Simulation summary

DFT (r2SCAN) run on Cs2SrNb2O7 in C2/m finished: hole effective mass along the a axis = 2.2 m_e, m_h* along b = 2.2 m_e
r2SCAN+rVV10 run on C4H10N2O in P2_1/c, No. 14 finished: hole effective mass at 2° from the a axis = 12 m_e, m_h* along b = 30 m_e
r2SCAN+rVV10 run on CsNaAl2Cl8 in R-3 finished: m_h* (ab plane) = 10 m_e, c-axis hole effective mass = 9.3 m_e
DFT (r2SCAN) run on Tl3LaO6 in P2_1/m, No. 11 finished: hole effective mass along the a axis = 0.92 m_e, m_h* along b = 1.8 m_e, out-of-plane hole effective mass (⊥ ab) = 26 m_e
r2SCAN+U run on KTlNiF6 in P-31c, No. 163 finished: m_h* (ab plane) = 36 m_e
DFT (r2SCAN) run on dravite tourmaline NaMg3Al6Si6O18(BO3)3(OH)4 finished: m_h* (ab plane) = 3.3 m_e, c-axis hole effective mass = 23 m_e
r2SCAN+U+rVV10 run on Ni2MnBr6 in C2/m, No. 12 finished: m_h* along b = 0.52 m_e
r2SCAN+rVV10 run on K4La3UTe8 in R-3m finished: m_h* (ab plane) = 14 m_e
r2SCAN+rVV10 run on Cs3Pb2NpS6 in C2/m finished: m_h* along b = 1.3 m_e, hole effective mass at 9° from the a axis = 2.0 m_e, m_h* (9° from c*) = 14 m_e
r2SCAN+U run on CdNi2AsO6 in P1, No. 1 finished: hole effective mass m_h* at 5° from the b* axis = 2.8 m_e, hole band mass in a direction inclined at 3° to [001] = 5.7 m_e, hole effective mass at 6° from the a axis = 21 m_e
r2SCAN+rVV10 run on Ba3Al2Sb4 in Pnma, No. 62 finished: hole effective mass along the a axis = 0.47 m_e, c-axis hole effective mass = 0.69 m_e, m_h* along b = 1.2 m_e
DFT (r2SCAN) run on chalcopyrite CuInS2 in I-42d finished: m_h* (ab plane) = 0.98 m_e, c-axis hole effective mass = 0.98 m_e [experiment: hole mass 1.3 m_e (roquesite, Hall effect)]
r2SCAN+rVV10 run on C14H17BrCl2N2S in P-1, No. 2 finished: hole band mass in a direction inclined at 11° to [001] = 11 m_e, hole effective mass at 11° from the a axis = 14 m_e
r2SCAN+rVV10 run on CsNI in C2/m finished: m_h* along b = 1.6 m_e, c-axis hole effective mass = 1.6 m_e
DFT (r2SCAN) run on YAgSiS4 in P2_1/m, No. 11 finished: m_h* along b = 0.74 m_e, hole band mass in a direction inclined at 4° to [001] = 1.1 m_e, effective hole mass along a direction tilted 4° from the normal to the b–c plane = 4.7 m_e
r2SCAN+rVV10 run on ScSb3S6 in P21/m finished: m_h* along b = 0.71 m_e, effective hole mass 4° away from the [10−1] direction = 0.82 m_e, effective hole mass 2° away from the [101] direction = 2.3 m_e
DFT (r2SCAN) run on AcNpTiO6 in P312, No. 149 finished: m_h* (ab plane) = 11 m_e, c-axis hole effective mass = 31 m_e
DFT (r2SCAN) run on Cu2HfS3 in C2/m, No. 12 finished: m_h* along b = 0.58 m_e, effective hole mass 16° away from the [101] direction = 1.8 m_e
r2SCAN+U+rVV10 run on CsZnVCl6 in C2, No. 5 finished: m_h* along b = 11 m_e, hole effective mass at 18° from the a axis = 26 m_e
r2SCAN+U+rVV10 run on CaFe2Cl6 in C2/m, No. 12 finished: hole effective mass along the a axis = 3.0 m_e, m_h* along b = 12 m_e
r2SCAN+rVV10 run on KNaPb2As2 in P3m1, No. 156 finished: m_h* (ab plane) = 0.60 m_e, c-axis hole effective mass = 0.24 m_e
r2SCAN+rVV10 run on C16H48Si8 in P-1, No. 2 finished: m_h* (18° from c*) = 6.1 m_e, effective hole mass along a direction tilted 21° from the normal to the b–c plane = 24 m_e, hole mass m_h at 15° off the b-axis = 47 m_e
r2SCAN+U+rVV10 run on Tl2Mn3Cl8 in C2/m, No. 12 finished: m_h* (8° from c*) = 3.3 m_e, hole effective mass at 8° from the a axis = 5.5 m_e, m_h* along b = 12 m_e
r2SCAN+rVV10 run on C9H10N3O9Sm in P-1, No. 2 finished: c-axis hole effective mass = 3.3 m_e, effective hole mass along a direction tilted 4° from the normal to the b–c plane = 42 m_e
DFT (r2SCAN) run on Ag6InF12 in R-3, No. 148 finished: m_h* (ab plane) = 7.9 m_e, c-axis hole effective mass = 12 m_e
DFT (r2SCAN) run on scheelite-type NaLaW2O8 in I-4, No. 82 finished: m_h* (ab plane) = 2.8 m_e, c-axis hole effective mass = 20 m_e
DFT (r2SCAN) run on AlSnTaO6 in P-31c, No. 163 finished: m_h* (ab plane) = 8.0 m_e, c-axis hole effective mass = 0.80 m_e
r2SCAN+U run on MnSn3(PO4)4 in Pm, No. 6 finished: m_h* along b = 0.74 m_e, hole effective mass at 2° from the a axis = 4.8 m_e
DFT (r2SCAN) run on beta-AgVO3 in Cm, No. 8 finished: hole band mass in a direction inclined at 5° to [001] = 5.1 m_e, m_h* along b = 7.2 m_e, effective hole mass along a direction tilted 5° from the normal to the b–c plane = 16 m_e
DFT (r2SCAN) run on CaAl2GeO6 in R-3 finished: m_h* (ab plane) = 3.8 m_e, c-axis hole effective mass = 2.3 m_e
DFT (r2SCAN) run on AuNpO5 in C2/m finished: hole effective mass at 4° from the a axis = 0.93 m_e, m_h* along b = 0.98 m_e, m_h* (4° from c*) = 8.6 m_e
DFT (r2SCAN) run on AgPbSF in P4/nmm, No. 129 finished: m_h* (ab plane) = 0.59 m_e, c-axis hole effective mass = 20 m_e